Computed values

Mo(NH)(OH) adsorbed on the Mo/N-terminated (001) surface of β-Mo2N by rev-vdW-DF2 → shortest bond from adsorbate Mo to surface Mo 2.61 Å, shortest bond from adsorbate N to surface Mo 2.07 Å, shortest bond from adsorbate O to surface Mo 2.16 Å, Mo-N bond length within the adsorbate 1.87 Å, N-H bond length within the adsorbate 1.02 Å, Mo-O bond length within the adsorbate 2.02 Å
α-quartz SiO2, P–C defect pair (P(Si)–C(Si)), in its lowest form at each charge by DD-r2SCAN (remark: not checked against measurements) → lowest principal value of the elastic dipole (positive if it expands the crystal) (charge +1, Fermi level at the valence band top) -10.3 eV, middle principal value of the elastic dipole (positive if it expands the crystal) (charge +1, Fermi level at the valence band top) -8.0 eV, highest principal value of the elastic dipole (positive if it expands the crystal) (charge +1, Fermi level at the valence band top) 0.2 eV
c-Si, Pt–Ga defect pair (Pt(Si)–Ga(Si)), net spin 1 μB at charge 0 and 0 μB at charge -1 by HSE (remark: the spin is unsure; such barriers missed their lab check, and real ones can be far lower) → Marcus capture barrier (electron capture at charge 0) 0.07 eV, Marcus capture barrier (hole capture at charge -1) 0.45 eV
a-In2O3, O atom (bonded to 4 In; 3.12 Å from the defect) at interstitial H (charge +1; as a hydroxyl; nearest metals In at 2.6 Å, In at 2.6 Å, In at 2.6 Å, In at 3.1 Å and In at 3.5 Å) by HSE06 on r2SCAN geometries (remark: such values missed their lab check; a learned potential made the glass) → quadrupole coupling C_Q of ¹⁷O 2.92 MHz
8-formula-unit anatase TiO2 cell containing 1 Mg_Ti and 1 oxygen vacancy (V_O), lowest arrangement found, stress-free, space group Cm by r2SCAN+rVV10 (remark: not checked against measurements; the anatase cell is probably only metastable) → share of O in the valence band edge 0.95, share of Ti in the valence band edge 0.05, share of Ti in the conduction band edge 0.96
N_O in low-density a-InGaZnO4 (5.53 g/cm³), at an O site originally bonded to Ga at 1.83 Å, Zn at 1.98 Å, In at 2.16 Å, Zn at 2.49 Å, Fermi level at the conduction band minimum, against ½N2 and ½O2 by r²SCAN (remark: a learned potential made the glass; not checked against measurements, and a related check on crystals missed; a single hole may be bound too weakly; one site in one model) → formation energy (charge 0) 4.44 eV
amorphous In-Ga-Zn-O (In:Ga:Zn = 5:1:6), O atom (bonded to 1 In, 1 Ga and 1 Zn; 3.91 Å from the defect) at an O vacancy holding two H (charge +2; as one H on metal and a hydroxyl; the missing O was bonded to 2 In and 1 Ga; nearest metals Ga at 1.7 Å, In at 2.1 Å, Zn at 3.2 Å, In at 3.3 Å and Zn at 3.4 Å) by r²SCAN (remark: not checked against measurements; a learned potential made the glass; without the cell's charged background, about 0.2 eV higher per unit of positive charge; with the core hole its sign may differ) → initial-state O 1s binding-energy shift (relative to its element's mean in the defect-free film) -0.13 eV, initial-state O 1s binding-energy shift (relative to the same atom without the defect) -0.05 eV
the sublimation Al2(NEt2)2(tBu)2H2(s) → Al2(NEt2)2(tBu)2H2(g), molecular crystal, space group P21/c, 2 formula units per primitive cell, hypothetical packing copied from the Ga analogue by rev-vdW-DF2 (remark: this method missed its lab check on differences between like compounds; this functional's sublimation energies depend on the pseudopotentials) → static sublimation energy (no vibrations) 122.5 kJ/mol, sublimation enthalpy at 298 K (estimated as the static energy minus 2RT) 117.5 kJ/mol, energy to separate the crystal into unrelaxed molecules 125.5 kJ/mol, energy change of a free molecule on relaxing from its shape in the crystal -3.0 kJ/mol